compound	space group	functional	result	measured
potassium peroxide	#64	r2SCAN	volumetric mass density 2.44 g/cm³; energy above the convex hull of competing phases -91 meV atom⁻¹; cohesive energy (E_coh) 3.03 eV atom⁻¹	density 2.4 g/cm³
K2Cd2SnP	P4mm	r2SCAN	volumetric mass density 4.36 g/cm³; energy above the convex hull of competing phases 46 meV atom⁻¹; cohesive energy (E_coh) 2.07 eV atom⁻¹; DOS at E_F 0.15 per eV per atom	-